Simulation summary

monoclinic PtSbP (No. 14) by r2SCAN → σ<sub>abs</sub>/V for a small spherical nanoparticle in water at λ = 400–700 nm 7.2 μm²/μm³, σ<sub>abs</sub>/V for a small spherical nanoparticle in water at λ = 700–1350 nm 1.3 μm²/μm³